Computed values

crystal & case & method & calculated band gap [eV] \\
\hline
ordered Cd$_{0.5}$Zn$_{0.5}$S & (11$\bar{2}$0) surface slab, approximately 8 Å thick, indexed in the ordered unit cell, with Te on the outermost S sites & GLLB-SC & 3.9 \\